DFT results

- Si(100)-(2×1), with one NH2 and one H on each dimer, and every NH2 on the same side of the row, recoil ejection of Si(NH2) from the surface, Si(NH₂) with 3 Si-Si bonds to the surface given 8.5 eV of translational energy straight out along the normal, its Si starting 2.25 Å under the highest atom, single run in a 1.18 nm² cell at 0 K: r²SCAN molecular dynamics m(Si(NH₂)) within the atomic spheres at t = 107.12 fs 0.16 μB, m(Si(NH₂)) within the atomic spheres at t = 137.97 fs 0.24 μB